Simulation summary

We ran DFT (PBE) on the neutral lithium interstitial in rock salt MgS [Fm$\bar{3}$m] (32 atoms per supercell) and found that its maximum host-atom displacement Δr$_{max}$ is 0.274 Å.